DFT results

cubic FeCo (space group Pm-3m), (110) surface, 9.9 Å film
functional: MACE-MPA-0 (machine-learned potential)
surface energy: 2.43 J/m2